First-principles data

## Ta2Ag9Ni in P4/mmm
HSE06 results
DOS within ~0.4 eV of EF: 0.403 states/eV per atom
spin polarization near EF: -4.77 %

## C12H12Br2Cl2AuN2 in P-1, +1.2% uniaxial strain along [100]
r2SCAN+rVV10 results
DOS within ~0.4 eV of EF: 0.091 states/eV per atom
energy relative to the unstrained structure: 0.068 meV per atom
longitudinal stress in uniaxial tension (+) or compression (−): 0.116 GPa

## BaY2Se3 in P-3m1, P-3m1 order
LDA results
DOS within ~0.4 eV of EF: 0.411 states/eV per atom

## Y5Ti3N8 in R-3m, +1.6% uniaxial strain along [1-100], other dimensions held
LDA results
DOS within ~0.4 eV of EF: 0.289 states/eV per atom

## InAl2NAs2 in P3m1, on the lattice of InGa2NAs2
LDA results
DOS within ~0.4 eV of EF: 0.116 states/eV per atom

## Fe2TlTe3 in Cmcm
r2SCAN results
DOS within ~0.4 eV of EF: 0.519 states/eV per atom
spin polarization near EF: 18.63 %
max. atomic spin moment ms: 2.722 μB

## HfTi2PdNi3P4 in Pm, at 8 GPa
MS-B86bl results
DOS within ~0.4 eV of EF: 0.325 states/eV per atom

## NbW3Se7Te in P3m1, -3% uniaxial strain along [1-100]
r2SCAN results
DOS within ~0.4 eV of EF: 0.254 states/eV per atom

## HfZr2Pd4As4 in Pm, +2.25% uniaxial strain along [001]
TPSS results
remark: doubtful: the average over energy may be far from the value at the Fermi level itself, and can even change the other way
DOS within ~0.4 eV of EF: 0.242 states/eV per atom

## CsMnOsO6 in P-31m
BEEF-vdW results
DOS within ~0.4 eV of EF: 0.406 states/eV per atom
spin polarization near EF: 23.97 %
max. atomic spin moment ms: 1.859 μB

## Y6AsP4Bi in C2/m, +1.6% uniaxial strain along [001]
PBEsol results
DOS within ~0.4 eV of EF: 0.165 states/eV per atom
energy relative to the unstrained structure: 2.021 meV per atom
longitudinal stress in uniaxial tension (+) or compression (−): 1.758 GPa

## Y9Al3SO2 in P-3m1
vdW-DF3-opt1 results
DOS within ~0.4 eV of EF: 0.601 states/eV per atom